First-principles data

At the LDA level, HfTi3MoTe10 [P3m1] (remark: doubtful: it includes the strain energy of another functional's geometry) shows a heat of formation of -0.59 eV/atom. According to PBEsol, MgGa2SiO6 [R3] has a heat of formation of -2.39 eV/atom. According to HSE06, Re4FeAl5 [P4/mmm] (remark: doubtful: it includes the strain energy of another functional's geometry) has a heat of formation of 0.07 eV/atom. At the MACE-MPA-0 (machine-learned potential) level, Ni5AgCu4Al2 [Cm] shows a heat of formation of -0.18 eV/atom. According to RPA@r2SCAN, Ta2Mn [I4/mmm] has a heat of formation of -0.17 eV/atom. According to PET-MAD-S 1.6 (machine-learned potential), ordered Hg0.25Mg0.75S0.75Te0.25 [R3m] has a heat of formation of -1.21 eV/atom. At the PET-OMAD-S (machine-learned potential) level, ordered Cd0.8Hg0.2S0.2Te0.8 [R3m] shows a heat of formation of -0.35 eV/atom. At the TM level, MgMnAu2 [Fm-3m] shows a heat of formation of -0.26 eV/atom. At the WC level, CdInSbSe [R3m] shows a heat of formation of -0.28 eV/atom. At the LDA level, TiZnBi [I4/mmm] (remark: doubtful: it includes the strain energy of another functional's geometry) shows a heat of formation of -0.19 eV/atom. According to r2SCAN, Mg2HgSe3 [C2/m] has a heat of formation of -0.96 eV/atom. According to PET-OMat-S (machine-learned potential), TiV3Pb2Ge2 [P3m1] has a heat of formation of 0.14 eV/atom.